Simulation summary

Calculations on a short-circuited Ru(0001)/Hf<sub>0.5</sub>Zr<sub>0.5</sub>O<sub>2</sub>(111)/Ru(0001) capacitor with a polar Pca2_1 film (6 cation planes thick, ordered alloy, hcp Ru strained to fit the film, abrupt single-domain model, polarization counted from cubic fluorite, with Zr in place of all the outermost cations at its top interface, at the bottom electrode) with RPBE on r²SCAN+rVV10 geometries (remark: the same calculation in r2SCAN+rVV10 missed its lab check; includes any change in the interface's bonding) yield a Φ<sub>n</sub>(P away from electrode) − Φ<sub>n</sub>(P toward electrode) of -0.18 eV.
Calculations on one Ne atom in vitreous Zr<sub>2</sub>Al<sub>2</sub>O<sub>7</sub> with r²SCAN on r²SCAN+rVV10 geometries (remark: not checked against measurements; a learned potential made the glass) yield an E<sub>sol</sub> (most stable site, vs. free gas, < 0 if bound, median of 5 cells) of 0.43 eV.
Calculations on the reaction Mo((CH3)3CN)2Cl2* → Mo((CH3)3CN)Cl2* + (CH3)3CN* on Mo(110) precovered with 6.8 Cl per nm² (1.75 nm² cell) with rev-vdW-DF2 (remark: this method missed its lab check on clean surfaces' barriers) yield an apparent activation energy relative to the gas-phase reactant of -1.25 eV and a ΔE<sub>TS</sub> relative to the clean surface (gas-phase reference for both) of 3.85 eV.
Calculations on a Mg atom (in C5H5Mg; bonded to 2 C, and to 3 N and Si of the surface) of reacted MgCp2 (split into C5H5Mg (on N and Si) and C5H5 (on Si)) on clean β-Si<sub>3</sub>N<sub>4</sub>(0001) surface (coverage 0.67 per nm²) with PBEsol ΔSCF on r²SCAN+rVV10 geometries (remark: not checked against measurements; the surface is metastable, as it has a lower form; other products may be lower) yield a Mg 2p3/2 binding energy shift with respect to the Mg atom bonded to 10 C in MgCp2 vapour of -0.55 eV.
Calculations on Cr on the Mg site in MgZnO<sub>2</sub> in Pmc2<sub>1</sub>, #26 (an ordered alloy, in the growth that favours it most, with chemical potentials relative to the elements of -1.46 eV for Cr and -2.66 eV for Mg) with r²SCAN with HSE06 band edges (remark: the host itself is unstable; the chemical potentials are unsure; the defect may not keep this charge in a larger cell; an unsure finite-size correction; not checked against measurements) yield a formation energy at the VBM for charge state +4 of -3.13 eV.
Calculations on Ru at the fcc Cu Σ27 (115) symmetric tilt boundary about [1-10] (1.0 solute atoms per nm²) with RPBE (remark: the same calculation in r2SCAN missed its lab check; may depend on the cell's size) yield a min. E<sub>seg</sub>, E(most stable segregation site) − E(most stable site in bulk Cu) of -0.09 eV.
With HSE06 ΔSCF on r²SCAN+rVV10 geometries, we obtain for a C atom (in C5H2F5O2; bonded to O and 2 C, and to N of the surface) of reacted hexafluoroacetylacetone (enol) (split into C5H2F5O2 (on Al and N) and F (on Al)) on pristine AlN (10-10) facet (coverage 1.08 per nm²) (remark: its lab check passed, but had no case like this; other products may be lower) a binding energy E<sub>b</sub> of the carbon 1s level with respect to the vacuum level of the surface without adsorbates (calibrated to one measured line) of 293.13 eV.
With rev-vdW-DF2 on r²SCAN+rVV10 geometries, we obtain for the reaction Se-Se + H2S → Se-SH + H-Se of one molecule with one Se-Se bond in vitreous GeSe<sub>2</sub> (at one 2.34 Å bond picked for a low transition state and for a low product, with the attacked Se bonded to 1 Se and 1 Ge, and the leaving Se to 1 Se and 1 Ge at an angle of 101° to the bond) (remark: not checked against measurements; a learned potential made the glass; counted from a lower form of the glass) an E(pre-reaction complex) − E(empty glass) − E(free molecule) of -0.49 eV.
Calculations on Mg on Si's site next to interstitial Li in α-quartz SiO2 in P3221 (net spin 1 μB at charge +2 and 2 μB at charge +1, in a metastable form at charge +1) with DD-r²SCAN + one-dimensional multiphonon theory with HSE06 coupling (remark: it has rearranged away from the named sites; the same atoms are lower as another defect; a lower electronic state was found; one vibration describes it poorly; the carrier changes its orbital on the way; from an extrapolated curve; other routes probably dominate; such values missed their lab check badly, and real capture can be far faster) yield a direct multiphonon electron capture cross-section at room temperature, charge state +2 of 3.5e-18 cm².
With RPBE//rev-vdW-DF2, we obtain for Hf(NH<sub>3</sub>)I<sub>4</sub>(ad) → Hf(NH<sub>2</sub>)(HI)I<sub>3</sub>(ad) on HfN(100) (Hf/N-terminated) a forward activation barrier from the adsorbed reactant of 1.53 eV.
Calculations on HF<sub>2</sub>⁻-driven scission of the Si–P bond of Si(OH)<sub>3</sub>–PH<sub>2</sub>, a cluster model of P-doped silicon, in aqueous solution (3 further explicit waters, etchant at 1 mol/L, an alternative to the lowest path found, associative path) with r²SCAN-D4/SMD//B3LYP-D4 (remark: this method missed its lab check) yield a ΔG‡ at 25 °C (maximum rise in G from the reactants or any prior minimum) of 47.0 kJ mol⁻¹.
Calculations on Fe_3/NiAl(110) (clean surface) (unreacted with the surface) with RPBE (remark: the same calculation in r2SCAN+rVV10 missed its lab check; the heaped form may be barely stable, or a saddle) yield an E<sub>upright</sub>/heaped − E<sub>flat</sub> of 1.38 eV.
With LAK on r²SCAN geometries, we obtain for an O atom (bonded to 3 In and 1 Zn at 1.97 to 2.17 Å) in amorphous In-Ga-Zn-O (In:Ga:Zn = 4:1:1) (defect-free, quenched sample 6) (remark: such values missed their lab check; a learned potential made the glass) a ¹⁷O quadrupole coupling C_Q (eQV_zz/h) of 1.93 MHz.
With DFT (PBEsol), we obtain for the band of the rock of CH3 bonded to C (mixed with the motion of the slab's own bonds; skeletal bend at Mo bonded to three N and Si; the 5th highest in wavenumber of 5 such; one mode per cell) at the reacting site after the step Si-H* + Mo(NtBu)2(NMe2)2 → Si-Mo(NtBu)2(NMe2)* + HNMe2 on H-saturated Si(100)-2×1 (two H per dimer, one on each Si) (1.2 nm² cell) (remark: not checked against measurements; the product may have lower forms; less sure, as it couples to atoms that were held) a surface-normal component of the infrared intensity per cell of 0.0 km/mol.
Calculations on gaseous B(NCO)3 (name: tris(isocyanato)borane) with G0W0@ωB97X-D3(BJ)//ωB97X-D3(BJ) yield a binding energy of occupied level 7 counted down from the HOMO, degenerate levels counted once of 19.6 eV.
Calculations on Si<sub>2</sub>H<sub>6</sub>* + Br* → SiH<sub>3</sub>SiH<sub>2</sub>* + HBr* on Si-terminated tetragonal MoSi<sub>2</sub>(112) at a precoverage of 6.5 Br/nm² (1.24 nm² cell) with rev-vdW-DF2 (remark: this method missed its lab check on clean surfaces' barriers; the layer has a lower arrangement that the search missed; the barrier may be too high, as the path starts above the reactants' lowest state; the surface itself rearranges; the layer rearranges into a higher form than its reference, and a lower one may exist) yield a ΔE<sub>TS</sub> relative to the clean surface (gas-phase reference for both) of 1.43 eV.
Calculations on F on O's site next to Mg on Zr's site in monoclinic ZrO2 in P21/c (charge 0, spin 1/2, on the O site with 3 Zr at a mean 2.09 Å, about C1 symmetry, nucleus: Zr with 7 O at 2.03 to 2.26 Å, 2.2 Å from the atom with the most spin) with hybrid DFT (HSE06) (remark: this charge is never the stable one) yield an e²qQ/h (⁹¹Zr) of 15.1 MHz, a η<sub>EFG</sub> of 0.87, a spin density integrated over the atom's Voronoi cell of -0.012 electrons, a s-projected spin magnetization within the atom's PAW sphere of -0.003 electrons, an integrated p spin density inside the atomic PAW sphere of -0.001 electrons and an integrated d spin density inside the atomic PAW sphere of -0.010 electrons.
With hybrid DFT (HSE06), we obtain for a complex of Mn on the Ga site and Sn on the Ga site in wurtzite gallium nitride (charge 0, spin 5/2, about C1 symmetry, nucleus: Ga with 4 N at 1.90 to 1.98 Å, 3.23 Å from the atom with the most spin, the higher in isotropic coupling's size of 2 such) (remark: the isotropic part lacks core polarization) a ⁶⁹Ga isotropic hyperfine coupling of 10.0 MHz and a ⁶⁹Ga anisotropic hyperfine parameter b (A∥ = a + 2b) of 0.60 MHz.
Calculations on interstitial H in zinc telluride in F-43m, #216 (net spin 1 μB at charge 0 and 0 μB at charge -1) with DFT (r2SCAN) (remark: one charge is never the lowest (negative U); such values missed their lab check) yield a reorganization energy in charge state -1, from the optimized geometry of charge state 0 of 1.60 eV.
With RPBE ΔSCF on r²SCAN+rVV10 geometries, we obtain for a surface Pt atom (bonded to 9 Pt, and to C of the adsorbate; 0.1 Å above the adsorbate-free surface's top heavy atom; one of 3 alike) beside the adsorbed product of the step CCTBA → CO* + C11H10Co2O5* (CCTBA dissociates at its Co-C bond) on Pt(111) (clean surface) (coverage 0.94 per nm²) (remark: its lab check passed, but had no case like this; the program warned about the relaxation's electronic state; the product may have lower forms) a binding energy of the Pt 4f7/2 photoemission line (zero at the Fermi level, calibrated using one measured line) of 71.18 eV and a Pt 4f7/2 BE shift from the substrate signal of 0.12 eV.
Calculations on carbon impurity at the CSL Σ5 (310)[001] symmetric tilt boundary in fcc gold (one solute atom per 0.54 nm²) with DFT (r2SCAN) (remark: only its sign was checked against measurements; may depend strongly on the coverage) yield a Rice-Wang strengthening energy per solute atom (positive = strengthening, negative = embrittling), solute in its most stable site on either fracture surface of -0.46 eV and a ΔW<sub>sep</sub> (solute at its lowest-energy fracture-surface site) of -0.14 J/m^2.
Calculations on the reaction Mo(CO)6(g) + NH3(g) → MoN(s) + 6 CO(g) + 3/2 H2(g) with optB88-vdW//rev-vdW-DF2 (remark: this method missed its lab check, putting depositions too far uphill) yield an E<sub>elec</sub>(products) − E<sub>elec</sub>(reactants) of 4.69 eV, a Δ<sub>r</sub>G at 200 °C, p<sub>i</sub> = 1 bar for every gas of 0.51 eV, a Δ<sub>r</sub>G at 300 °C, p<sub>i</sub> = 1 bar for every gas of -0.23 eV and a Δ<sub>r</sub>G at 400 °C, p<sub>i</sub> = 1 bar for every gas of -0.96 eV.
With hybrid DFT (HSE06), we obtain for near-interface oxygen vacancy in a-Y<sub>2</sub>O<sub>3</sub>/a-SiO<sub>2</sub> (0.7 Å into the amorphous Y2O3 from interface 1, at a site bonded to 1 Si + 3 Y) (remark: one site in one model; a nearby site is lower; a lower state of another sort isn't counted; a lower structure may be missing; this method missed its lab check; includes rebonding) a Franck–Condon (vertical) transition level from charge +2 to +1, above E<sub>v</sub> of a-Y<sub>2</sub>O<sub>3</sub> of 4.72 eV, an E<sub>rel</sub> (q: +2 → +1, after the vertical transition) of 2.74 eV, a Franck–Condon (vertical) transition level from charge +1 to +2, above E<sub>v</sub> of a-Y<sub>2</sub>O<sub>3</sub> of 0.04 eV, an E<sub>rel</sub> (q: +1 → +2, after the vertical transition) of 1.93 eV and a 1D configuration coordinate offset ΔQ, charge states +2/+1 of 14.7 amu^½ Å.
With optB88-vdW//rev-vdW-DF2, we obtain for the reaction CH3N(CH3)CH2CH2NCH* → CH3N(CH3)CH2CH2N* + CH* on Al-terminated Ni2Al3(10-11) (remark: not checked against measurements) a reaction energy at infinite separation of the adsorbed species of -1.47 eV.
Calculations on a neutral In atom on Si's site in H-covered Si(001)-2×1, strained by −3.0% in its plane (2.22 nm² cell) with RPBE//r²SCAN+rVV10 (remark: r2SCAN+rVV10 missed its lab check) yield a segregation energy from the ninth atomic layer to the top atomic layer (negative if favourable) of -0.63 eV, an E<sub>seg</sub> (9th → 2nd atomic layer), negative when favorable of -0.24 eV, an E<sub>seg</sub> (9th → 3rd atomic layer, between the dimer rows), negative when favorable of -0.39 eV, an E(layer 3, under a dimer row) − E(layer 9), negative if favorable of 0.00 eV, an energy to move the atom from the ninth to the fourth atomic layer in the trough between dimer rows, negative if favourable of -0.27 eV and a segregation energy L9 → L4 (under a dimer row), negative if segregation is favoured of 0.21 eV.
Calculations on a single gallium adatom supported on monolayer ZrS<sub>2</sub> in the 1T phase with transition-state theory on HSE06//r²SCAN+rVV10 with r²SCAN+rVV10's prefactor (remark: the same calculation in r2SCAN+rVV10 missed its lab check on barriers; the program warned about an electronic state; may depend on the cell and k-mesh) yield a jump rate per path along the easiest diffusion direction at 25 °C of 1.2e+10 s⁻¹ and a jump rate per path along the easiest diffusion direction at 100 °C of 3.4e+10 s⁻¹.
Calculations on a freestanding (101)-oriented HfO<sub>2</sub> thin film 8 cation layers thick, cut from the ferroelectric orthorhombic Pca2_1 phase (polar axis c, with 1 × (O replaced by 2 F) on each face per 36 Å² cell) with LDA on r²SCAN+rVV10 geometries (remark: not checked against measurements; includes the effect of the field from its faces' net charge; the bare film is only metastable; it may have no barrier to the lower form; only metastable) yield a total-energy change per oxygen atom of the bare film replaced by 2 F, with uptake of HF and release of H<sub>2</sub>O (exothermic if negative) of -3.304 eV.
Calculations on an O atom (bonded to 2 In, 1 Ga and 1 Zn; 2.72 Å from the defect) at an O vacancy with one H 2.6 Å away (charge -1; as H on metal; the missing O was bonded to 2 In and 2 Zn; the metals nearest to the vacant site are Zn at 1.6 Å, In at 1.9 Å, In at 2.1 Å, Zn at 2.5 Å and Zn at 3.5 Å) in amorphous In-Ga-Zn oxide (In:Ga:Zn = 2:1:1) with LAK on r²SCAN geometries (remark: such values missed their lab check; a learned potential made the glass; metals trap two of the electrons, and in HSE06 such forms are almost never as stable as charge +1) yield a ¹⁷O quadrupole coupling C_Q (eQV_zz/h) of -2.88 MHz.
With r²SCAN+rVV10, we obtain for an O dangling bond backed by a single Si near the interface of amorphous SiO<sub>2</sub> deposited on monolayer MoS<sub>2</sub> (0.7 Å into the amorphous SiO2 from interface 2) (remark: one site in one model; a metastable level in HSE06; includes a wider rearrangement of the stack; the defect moves or rebonds away from this site; the same calculation in HSE06 missed its lab check) a CTL (+1/0) referenced to the VBM of single-layer MoS<sub>2</sub> of 0.75 eV and a CTL (0/-1) referenced to the VBM of single-layer MoS<sub>2</sub> of 0.36 eV.
Calculations on Cd migration by the vacancy mechanism in CuAl2 in I4/mcm (on Al's site, paired with a vacancy of Al) with DFT (r2SCAN) (remark: not checked against measurements; an upper bound; activation energies built on it missed their lab check) yield an activation energy for migration in the [001] direction of 0.97 eV, an in-plane (110) migration barrier, upper bound of 1.00 eV, an upper bound on the migration barrier for three-dimensional diffusion of 1.32 eV and an energy of the highest solute–vacancy exchange transition state above the lowest-energy solute–vacancy pair of 0.94 eV.
With DFT (r2SCAN), we obtain for Bi on Ga's site in zinc-blende GaP in F-43m a QTAIM charge of the Bi atom with the defect in the +2 charge state of 0.80 e, a QTAIM charge of the Bi atom with the defect in the +1 charge state of 0.81 e and a QTAIM charge of the Bi atom with the defect in the 0 charge state of 0.82 e.
With DFT (r2SCAN), we obtain for an O atom (neighbours Ga at 2.07 Å (which has 5 O), In at 2.17 Å (6 O), In at 2.20 Å (6 O), In at 2.34 Å (4 O); 4.18 Å from the defect) at an O vacancy holding one H (charge 0; as H on metal; the missing O was bonded to 1 In and 2 Ga; nearest metals In at 2.1 Å, Ga at 2.1 Å, Ga at 2.2 Å, Ga at 3.1 Å and In at 3.4 Å) in amorphous InGaO_x (In/Ga = 1/1) (remark: not checked against measurements; a learned potential made the glass; this form is never the stable one in HSE06) a ¹⁷O isotropic hfcc of -81.0 MHz, a principal value of A(¹⁷O) with the smallest magnitude of -70.0 MHz, a principal value of A(¹⁷O) with the second-largest magnitude of -70.0 MHz and a largest-magnitude principal value of the ¹⁷O hyperfine tensor of -103 MHz.